When the silver copper indium telluride Ag3CuIn4Te8 (#81) is calculated with HSE06+SOC, the undoped Seebeck coefficient (600 K) is -431 μV/K and the undoped Seebeck coefficient (900 K) is -283 μV/K.